{"formula": "magnesium cadmium tungsten oxide MgCdW₂O₆", "sg": "#31", "xc": "DFT (PBE)", "remark": "doubtful: it includes the strain energy of another functional's geometry", "formation energy from the elements [eV per atom]": -1.71}
{"formula": "lutetium indium gallium oxide LuInGa₂O₆", "sg": "#164", "xc": "DFT (PBEsol)", "formation energy from the elements [eV per atom]": -2.31}
{"formula": "Pt₂Ir₂SiGe₃", "sg": "#6", "xc": "r2SCAN meta-GGA", "formation energy from the elements [eV per atom]": -0.54}
{"formula": "Ca5Fe2As6", "sg": "Pbam", "xc": "DFT (PBE)", "formation energy from the elements [eV per atom]": -0.77}